Computed values

crystal  symmetry  case  theory  remark  CBM effective mass [m_0]  measured
trigonal ordered ZrS₀.₅Se₁.₅  P-3m1, #164  -  SCAN  -  0.48  -
SnSi6C7  R3m  -2% biaxial strain in the (0001) plane  DFT-r2SCAN  -  0.40  -
trigonal Ge₂Si  P3m1, #156  -0.75% axial strain in the [11-20] direction  GFN1-xTB (tight binding)  doubtful: the gap is so narrow that the bands may be inverted  0.33  -
wurtzite CdS  -  -  DFT (LDA)  -  0.10  electron mass 0.2 m_e (at Γ)
In3GaSe4  -  sheet, +1.2% uniaxial strain in its plane, at right angles to a shortest lattice vector  DFT-PBE  -  0.17  -
rhombohedral LiInPI  R3m, #160  at a pressure of 2 GPa  GLLB-SC  -  0.40  -
trigonal Ga₃Al₂InN₆  P31m, #157  -  LAK  -  0.23  -
montroydite (HgO)  -  -  PBE+D3  doubtful  1.26  -
Lu2TaNbO8  P2  -  DFT-PBE  -  3.39  -
WMo3S8  Imm2  +3% biaxial strain in the (010) plane  PBE+D3(BJ)  -  0.60  -
Li4Cl3Br  P4/mmm  -  DFT-PBEsol  -  0.42  -
tetragonal K₂La₂Si₃O₁₀  I4/mmm, #139  -  DFT-PBEsol  -  0.47  -